First-principles data

| crystal | space group | functional | remark | result |
|---|---|---|---|---|
| monoclinic CuNiCr2O8 | C2/m | r2SCAN+U | - | mean spins with what they induce (Cu) 1 μB; mean spins with what they induce (Ni) 2 μB |
| monoclinic Ti3Nb2Mo | P21/m | DFT (r2SCAN) | - | mean Bader basin volume (Ti) 12.2 Å³; mean Bader basin volume (Nb) 20.4 Å³; mean Bader basin volume (Mo) 24.4 Å³ |
| Ti2MnCoPt2Ga2 | P-4m2 | DFT (r2SCAN) | - | reflectance (450 nm) 49 %; reflectance (550 nm) 50 %; reflectance (633 nm) 48 %; reflectance (650 nm) 48 % |
| monoclinic Zr2TiTe6 | C2/m | r2SCAN+rVV10 | - | permittivity at 633 nm (ε1) 1.5; permittivity at 633 nm (ε2) 7.2 |
| triclinic NpHCl6 | P-1 | r2SCAN+rVV10 shifted to the HSE06 gap | - | onset of direct absorption at 1 per μm 3.48 eV; computed onset above band gap 0.63 eV; onset of direct absorption at 10 per μm 3.61 eV; direct absorption at 589 nm 0.00 per μm; efficiency of an ideal solar cell 0.5 μm thick by direct absorption 2.3 % |
| NaErP4O12 | P21/c | DFT (r2SCAN) | 4f levels left out | energy above hull 0.0 meV/atom; density 3.76 g/cm³ |
| NaBaFeAmO6 | F-43m | r2SCAN+U | - | site moments (Fe) 3.80 μB; site moments (Am) 3.54 μB |
| tetragonal cupric oxide | P42/mmc | DFT (r2SCAN) | - | quadrupole coupling size (O) 0.371 MHz; highest NQR line (O) 0.101 MHz |